DFT results

NiHfCl$_{6}$ (P-31c, #163) by r²SCAN+U+rVV10 → EFG V$_{zz}$ (Ni) -0.23 ×10²¹ V/m², EFG asymmetry parameter η at the Ni site 0.00, size of the Ni NMR quadrupolar coupling C$_{Q}$ 0.917 MHz, highest Ni NQR frequency 0.459 MHz, EFG V$_{zz}$ (Hf) 2.21 ×10²¹ V/m², EFG asymmetry parameter η at the Hf site 0.00
BaYMnTe$_{4}$ (P2$_{1}$/m, #11) by r²SCAN+rVV10 → EFG V$_{zz}$ (Mn) 4.87 ×10²¹ V/m², EFG asymmetry parameter η at the Mn site 0.23, size of the Mn NMR quadrupolar coupling C$_{Q}$ 38.9 MHz, highest Mn NQR frequency 11.5 MHz
ordered BaCd$_{0.5}$Zn$_{0.5}$AsF (P-4m2, #115) by DFT (r2SCAN) → EFG V$_{zz}$ (Zn) -0.66 ×10²¹ V/m², EFG asymmetry parameter η at the Zn site 0.00, size of the Zn NMR quadrupolar coupling C$_{Q}$ 1.94 MHz, highest Zn NQR frequency 0.583 MHz, EFG V$_{zz}$ (As) -2.18 ×10²¹ V/m², EFG asymmetry parameter η at the As site 0.89
La$_{2}$NiIrB$_{2}$N$_{2}$ (P-4m2, #115) by DFT (r2SCAN) → EFG V$_{zz}$ (La) -1.89 ×10²¹ V/m², EFG asymmetry parameter η at the La site 0.93, size of the La NMR quadrupolar coupling C$_{Q}$ 9.41 MHz, highest La NQR frequency 1.83 MHz, EFG V$_{zz}$ (Ni) 3.20 ×10²¹ V/m², EFG asymmetry parameter η at the Ni site 0.00
C17H17NO4Zn (C2) by r²SCAN+rVV10 → EFG V$_{zz}$ (N) -8.36 ×10²¹ V/m², EFG asymmetry parameter η at the N site 0.22, size of the N NMR quadrupolar coupling C$_{Q}$ 4.13 MHz, highest N NQR frequency 3.32 MHz, EFG V$_{zz}$ (Zn) 4.22 ×10²¹ V/m², EFG asymmetry parameter η at the Zn site 0.49
BaSnGeO5 (C2/c) by DFT (r2SCAN) → EFG V$_{zz}$ (Ba) 17.7 ×10²¹ V/m², EFG asymmetry parameter η at the Ba site 0.45, size of the Ba NMR quadrupolar coupling C$_{Q}$ 101 MHz, highest Ba NQR frequency 52.1 MHz, EFG V$_{zz}$ (Sn) -19.1 ×10²¹ V/m², EFG asymmetry parameter η at the Sn site 0.57
Ni(C$_{2}$H$_{8}$N$_{2}$)(C$_{2}$O$_{4}$) (C2/m, #12) by r²SCAN+rVV10 → EFG V$_{zz}$ (N) -6.56 ×10²¹ V/m², EFG asymmetry parameter η at the N site 0.32, size of the N NMR quadrupolar coupling C$_{Q}$ 3.24 MHz, highest N NQR frequency 2.69 MHz, EFG V$_{zz}$ (Ni) -5.46 ×10²¹ V/m², EFG asymmetry parameter η at the Ni site 0.02
Ag2MgP2S6 (C2/c) by r²SCAN+rVV10 → EFG V$_{zz}$ (Ag) 13.5 ×10²¹ V/m², EFG asymmetry parameter η at the Ag site 0.03, EFG V$_{zz}$ (Mg) -0.55 ×10²¹ V/m², EFG asymmetry parameter η at the Mg site 0.95, size of the Mg NMR quadrupolar coupling C$_{Q}$ 2.67 MHz, highest Mg NQR frequency 0.712 MHz
RuRh$_{2}$Ga$_{3}$ (P-3m1, #164) by DFT (r2SCAN) → EFG V$_{zz}$ (Ru) -0.32 ×10²¹ V/m², EFG asymmetry parameter η at the Ru site 0.00, size of the Ru NMR quadrupolar coupling C$_{Q}$ 3.56 MHz, highest Ru NQR frequency 1.07 MHz
Hf5TiIn4 (P4/mmm) by DFT (r2SCAN) → EFG V$_{zz}$ (Ti) -1.75 ×10²¹ V/m², EFG asymmetry parameter η at the Ti site 0.00, size of the Ti NMR quadrupolar coupling C$_{Q}$ 10.4 MHz, highest Ti NQR frequency 2.24 MHz
BaNbO$_{2}$N (P4/mmm, #123) by DFT (r2SCAN) → EFG V$_{zz}$ (N) -3.20 ×10²¹ V/m², EFG asymmetry parameter η at the N site 0.00, size of the N NMR quadrupolar coupling C$_{Q}$ 1.58 MHz, highest N NQR frequency 1.19 MHz
NaCdGe (Imm2, #44) by DFT (r2SCAN) → EFG V$_{zz}$ (Cd) 18.5 ×10²¹ V/m², EFG asymmetry parameter η at the Cd site 0.03, EFG V$_{zz}$ (Ge) 6.38 ×10²¹ V/m², EFG asymmetry parameter η at the Ge site 0.06, size of the Ge NMR quadrupolar coupling C$_{Q}$ 30.2 MHz, highest Ge NQR frequency 5.04 MHz
Sr$_{3}$Mg$_{9}$Zn$_{2}$ (Immm, #71) by DFT (r2SCAN) → EFG V$_{zz}$ (Zn) 3.58 ×10²¹ V/m², EFG asymmetry parameter η at the Zn site 0.10, size of the Zn NMR quadrupolar coupling C$_{Q}$ 10.6 MHz, highest Zn NQR frequency 3.16 MHz
Pt$_{4}$Cu$_{3}$Ga (I4/mmm, #139) by DFT (r2SCAN) → EFG V$_{zz}$ (Ga) -2.31 ×10²¹ V/m², EFG asymmetry parameter η at the Ga site 0.00, size of the Ga NMR quadrupolar coupling C$_{Q}$ 9.57 MHz, highest Ga NQR frequency 4.78 MHz
Ta$_{2}$Co$_{3}$Ir$_{3}$ (Pmmm, #47) by DFT (r2SCAN) → EFG V$_{zz}$ (Ta) 5.01 ×10²¹ V/m², EFG asymmetry parameter η at the Ta site 0.94, size of the Ta NMR quadrupolar coupling C$_{Q}$ 384 MHz, highest Ta NQR frequency 74.5 MHz
Fe$_{2}$GeS$_{4}$ (Pnma, #62) by DFT (r2SCAN) → EFG V$_{zz}$ (Ge) 1.00 ×10²¹ V/m², EFG asymmetry parameter η at the Ge site 0.60, size of the Ge NMR quadrupolar coupling C$_{Q}$ 4.75 MHz, highest Ge NQR frequency 0.768 MHz
HfSn(PO$_{4}$)$_{2}$ (C2/m, #12) by DFT (r2SCAN) → EFG V$_{zz}$ (P) -3.08 ×10²¹ V/m², EFG asymmetry parameter η at the P site 0.04
rhombohedral graphite (C) by r²SCAN+rVV10 → EFG V$_{zz}$ (C) 2.50 ×10²¹ V/m², EFG asymmetry parameter η at the C site 0.00
ErPd2Ge (Pnma) by DFT (r2SCAN) → EFG V$_{zz}$ (Pd) -5.39 ×10²¹ V/m², EFG asymmetry parameter η at the Pd site 0.49, size of the Pd NMR quadrupolar coupling C$_{Q}$ 86.0 MHz, highest Pd NQR frequency 24.7 MHz, EFG V$_{zz}$ (Ge) 5.32 ×10²¹ V/m², EFG asymmetry parameter η at the Ge site 0.60
La$_{3}$Cu$_{3}$Ga$_{2}$ (Cmcm, #63) by DFT (r2SCAN) → EFG V$_{zz}$ (Ga) 3.27 ×10²¹ V/m², EFG asymmetry parameter η at the Ga site 0.31, size of the Ga NMR quadrupolar coupling C$_{Q}$ 13.5 MHz, highest Ga NQR frequency 6.85 MHz
ordered Ba$_{0.5}$Sr$_{0.5}$RuGe (P4mm, #99) by DFT (r2SCAN) → EFG V$_{zz}$ (Ba) -3.43 ×10²¹ V/m², EFG asymmetry parameter η at the Ba site 0.00, size of the Ba NMR quadrupolar coupling C$_{Q}$ 19.5 MHz, highest Ba NQR frequency 9.77 MHz, EFG V$_{zz}$ (Sr) -0.12 ×10²¹ V/m², EFG asymmetry parameter η at the Sr site 0.00
Y$_{3}$Co$_{7}$Al$_{2}$ (R-3m, #166) by DFT (r2SCAN) → EFG V$_{zz}$ (Al) -2.37 ×10²¹ V/m², EFG asymmetry parameter η at the Al site 0.00, size of the Al NMR quadrupolar coupling C$_{Q}$ 8.40 MHz, highest Al NQR frequency 2.52 MHz
La$_{2}$Mg$_{4}$NiAg (Amm2, #38) by DFT (r2SCAN) → EFG V$_{zz}$ (Ni) 8.21 ×10²¹ V/m², EFG asymmetry parameter η at the Ni site 0.03, size of the Ni NMR quadrupolar coupling C$_{Q}$ 32.1 MHz, highest Ni NQR frequency 16.1 MHz, EFG V$_{zz}$ (Ag) 13.6 ×10²¹ V/m², EFG asymmetry parameter η at the Ag site 0.25
Ba2IrSi (R3m) by r²SCAN+rVV10 → EFG V$_{zz}$ (Si) 3.57 ×10²¹ V/m², EFG asymmetry parameter η at the Si site 0.00
W11MoO36 (Pmmm) by DFT (r2SCAN) → EFG V$_{zz}$ (Mo) -4.16 ×10²¹ V/m², EFG asymmetry parameter η at the Mo site 0.62, size of the Mo NMR quadrupolar coupling C$_{Q}$ 2.21 MHz, highest Mo NQR frequency 0.623 MHz
Sc$_{3}$NTe$_{3}$ (P2$_{1}$/c, #14) by DFT (r2SCAN) → EFG V$_{zz}$ (N) 0.51 ×10²¹ V/m², EFG asymmetry parameter η at the N site 0.50, size of the N NMR quadrupolar coupling C$_{Q}$ 0.253 MHz, highest N NQR frequency 0.221 MHz
Rb$_{2}$KVS$_{4}$ (Pmmn, #59) by r²SCAN+rVV10 → EFG V$_{zz}$ (Rb) -2.42 ×10²¹ V/m², EFG asymmetry parameter η at the Rb site 0.68, size of the Rb NMR quadrupolar coupling C$_{Q}$ 7.82 MHz, highest Rb NQR frequency 4.20 MHz, EFG V$_{zz}$ (K) -0.90 ×10²¹ V/m², EFG asymmetry parameter η at the K site 0.14
K$_{2}$CuP (Cmcm, #63) by r²SCAN+rVV10 → EFG V$_{zz}$ (K) -1.33 ×10²¹ V/m², EFG asymmetry parameter η at the K site 0.18, size of the K NMR quadrupolar coupling C$_{Q}$ 1.93 MHz, highest K NQR frequency 0.971 MHz, EFG V$_{zz}$ (Cu) -10.1 ×10²¹ V/m², EFG asymmetry parameter η at the Cu site 0.04
Zr$_{2}$CoAu (Amm2, #38) by DFT (r2SCAN) → EFG V$_{zz}$ (Co) 4.89 ×10²¹ V/m², EFG asymmetry parameter η at the Co site 0.85, size of the Co NMR quadrupolar coupling C$_{Q}$ 49.7 MHz, highest Co NQR frequency 9.82 MHz
Pd6Ag5Al (Cmmm) by DFT (r2SCAN) → EFG V$_{zz}$ (Al) 0.43 ×10²¹ V/m², EFG asymmetry parameter η at the Al site 0.67, size of the Al NMR quadrupolar coupling C$_{Q}$ 1.53 MHz, highest Al NQR frequency 0.428 MHz
UCdBi$_{2}$ (P4/mmm, #123) by r²SCAN+rVV10 → EFG V$_{zz}$ (Cd) 3.95 ×10²¹ V/m², EFG asymmetry parameter η at the Cd site 0.22, EFG V$_{zz}$ (Bi) 91.3 ×10²¹ V/m², EFG asymmetry parameter η at the Bi site 0.34, size of the Bi NMR quadrupolar coupling C$_{Q}$ 932 MHz, highest Bi NQR frequency 154 MHz
Mg$_{5}$GaAl$_{2}$ (Cmcm, #63) by DFT (r2SCAN) → EFG V$_{zz}$ (Ga) 4.84 ×10²¹ V/m², EFG asymmetry parameter η at the Ga site 0.05, size of the Ga NMR quadrupolar coupling C$_{Q}$ 20.0 MHz, highest Ga NQR frequency 10.0 MHz, EFG V$_{zz}$ (Al) 1.04 ×10²¹ V/m², EFG asymmetry parameter η at the Al site 0.27